AuSe (No. 87) by N12 => electronic DOS in a window of about ±0.2 eV centered on the Fermi energy 0.298 states/eV per atom
CoIn4Cu5 (P3m1) by DFT (LDA) => electronic DOS in a window of about ±0.2 eV centered on the Fermi energy 0.766 states/eV per atom, maximum site-projected spin moment 0.000 Bohr magnetons
Al2Ga2Sc (No. 139), lattice fixed to that of YbGa2Al2 by DFT-PBEsol => electronic DOS in a window of about ±0.2 eV centered on the Fermi energy 0.558 states/eV per atom, second-order elastic constant C11 51.10 GPa, second-order elastic constant C12 74.67 GPa, second-order elastic constant C13 45.00 GPa, second-order elastic constant C33 128.1 GPa, second-order elastic constant C44 -6.08 GPa
La2MnNi3Si4 (No. 115) by DFT-HSE06 => electronic DOS in a window of about ±0.2 eV centered on the Fermi energy 0.388 states/eV per atom, spin polarisation near the Fermi level 1.09 %, maximum site-projected spin moment 4.078 Bohr magnetons
B2In2TiV3 (No. 156) by MVS => electronic DOS in a window of about ±0.2 eV centered on the Fermi energy 0.429 states/eV per atom
InBiS2 (R-3m), +0.8% biaxial strain in the (0001) plane by WC => electronic DOS in a window of about ±0.2 eV centered on the Fermi energy 0.145 states/eV per atom, total energy per atom referenced to zero strain 1.168 meV/atom, ⟨σ∥⟩ (tension positive) 0.890 GPa
WGaP (C2), +1.5% biaxial strain in the (001) plane by WC => electronic DOS in a window of about ±0.2 eV centered on the Fermi energy 0.299 states/eV per atom
1T-MoS2, under 4 GPa pressure by rSCAN => electronic DOS in a window of about ±0.2 eV centered on the Fermi energy 0.388 states/eV per atom, mean magnitude of the group velocity on the Fermi surface 4.159 10⁵ m/s
TiTaNiGa5 (P4/mmm) by vdW-DF => electronic DOS in a window of about ±0.2 eV centered on the Fermi energy 0.772 states/eV per atom, spin polarisation near the Fermi level -3.01 %, maximum site-projected spin moment 0.255 Bohr magnetons
AgCu2Ti (No. 25) by DFT-HSE06 => electronic DOS in a window of about ±0.2 eV centered on the Fermi energy 0.419 states/eV per atom
Co7Mn (No. 225) by WC => electronic DOS in a window of about ±0.2 eV centered on the Fermi energy 1.437 states/eV per atom, spin polarisation near the Fermi level -18.12 %, maximum site-projected spin moment 1.951 Bohr magnetons
BiIn (No. 129), ε_[110] = +2%, uniaxial by DFT-r2SCAN (remark: doubtful: the k-mesh, or the interpolation on it, may be too coarse) => electronic DOS in a window of about ±0.2 eV centered on the Fermi energy 0.232 states/eV per atom, mean magnitude of the group velocity on the Fermi surface 6.121 10⁵ m/s
Y4Ag3Hg (P4/mmm) by DFT-PBEsol => electronic DOS in a window of about ±0.2 eV centered on the Fermi energy 0.762 states/eV per atom
CoRu3Si5W (No. 99) by mBEEF => electronic DOS in a window of about ±0.2 eV centered on the Fermi energy 0.461 states/eV per atom
Cu2Ga3Ti3 (No. 189) by SCAN => electronic DOS in a window of about ±0.2 eV centered on the Fermi energy 0.698 states/eV per atom
Ag2InSc3 (No. 123), lattice fixed to that of Sc3Zn2In by DFT (LDA) => electronic DOS in a window of about ±0.2 eV centered on the Fermi energy 0.890 states/eV per atom
Lu2Pt3PdGa2 (P3m1) by MS-B86bl => electronic DOS in a window of about ±0.2 eV centered on the Fermi energy 0.533 states/eV per atom
Al5AsN3P (No. 44), +1% (010) biaxial strain by OFR2 => electronic DOS in a window of about ±0.2 eV centered on the Fermi energy 0.034 states/eV per atom
CuPd2Pt3 (No. 164), under 3 GPa pressure by r2SCAN+SOC => electronic DOS in a window of about ±0.2 eV centered on the Fermi energy 1.326 states/eV per atom
H6LiMnTl2 (No. 164), under 6 GPa pressure by DFT-PBEsol => electronic DOS in a window of about ±0.2 eV centered on the Fermi energy 0.292 states/eV per atom, spin polarisation near the Fermi level -87.53 %, maximum site-projected spin moment 1.860 Bohr magnetons, E_MAE (easy axis > 0) -0.040 meV/atom, MAE density (easy axis if positive) -0.668 MJ/m³, μ_orb of the most magnetic element 0.000 Bohr magnetons
CoGaV2 (No. 71), strained +3.38% in shear between [001] and [010] by vdW-DF2 => electronic DOS in a window of about ±0.2 eV centered on the Fermi energy 1.099 states/eV per atom, mean magnitude of the group velocity on the Fermi surface 2.323 10⁵ m/s, total energy per atom referenced to zero strain 3.259 meV/atom, shear stress 2.334 GPa
Co3IrNi2 (No. 38) by DFT-r2SCAN => electronic DOS in a window of about ±0.2 eV centered on the Fermi energy 0.843 states/eV per atom, spin polarisation near the Fermi level -51.26 %, Hill shear modulus 103.3 GPa, Hill-averaged Young's modulus 270.8 GPa, maximum site-projected spin moment 2.042 Bohr magnetons, Poisson's ratio (Hill) 0.311
cubic Laves phase Al2U by DFT-PBEsol => electronic DOS in a window of about ±0.2 eV centered on the Fermi energy 1.757 states/eV per atom, spin polarisation near the Fermi level 33.79 %, maximum site-projected spin moment 1.930 Bohr magnetons
hexagonal SnTi3 by DFT-PBEsol => electronic DOS in a window of about ±0.2 eV centered on the Fermi energy 1.078 states/eV per atom
NbMoS4 (R3m), at 4.5 GPa by GFN1-xTB (tight binding) (remark: doubtful: the average over energy may be far from the value at the Fermi level itself, and can even change the other way) => electronic DOS in a window of about ±0.2 eV centered on the Fermi energy 0.707 states/eV per atom
AlInPt (No. 129) by SCAN => electronic DOS in a window of about ±0.2 eV centered on the Fermi energy 0.376 states/eV per atom
CoNiP (P4/nmm), +3% biaxial strain in the (100) plane by DFT-HSE06 (remark: doubtful: the average over energy may be far from the value at the Fermi level itself, and can even change the other way) => electronic DOS in a window of about ±0.2 eV centered on the Fermi energy 0.083 states/eV per atom
RuSe2 (No. 136) by LAK (remark: doubtful: the average over energy may be far from the value at the Fermi level itself, and can even change the other way) => electronic DOS in a window of about ±0.2 eV centered on the Fermi energy 0.532 states/eV per atom
BiN2U2 (No. 139), +1.6% (001) biaxial strain by DFT-PBEsol => electronic DOS in a window of about ±0.2 eV centered on the Fermi energy 1.745 states/eV per atom, spin polarisation near the Fermi level 97.34 %, maximum site-projected spin moment 1.204 Bohr magnetons, total energy per atom referenced to zero strain 6.851 meV/atom, ⟨σ∥⟩ (tension positive) 3.529 GPa
Cd5Cu (No. 65) by MS-B86bl => electronic DOS in a window of about ±0.2 eV centered on the Fermi energy 0.351 states/eV per atom
CaMgPd2Si2 (No. 164), ε_[11-20] = +1%, uniaxial by DFT-r2SCAN => electronic DOS in a window of about ±0.2 eV centered on the Fermi energy 0.392 states/eV per atom, total energy per atom referenced to zero strain 0.879 meV/atom, tension-positive uniaxial stress 1.440 GPa
Co5Cr2Ta (No. 65) by DFT-r2SCAN => electronic DOS in a window of about ±0.2 eV centered on the Fermi energy 1.083 states/eV per atom, Hill shear modulus 125.3 GPa, Hill-averaged Young's modulus 325.0 GPa, Poisson's ratio (Hill) 0.297, longitudinal wave velocity of the polycrystalline aggregate 6.376 km s⁻¹, polycrystalline transverse sound velocity 3.426 km s⁻¹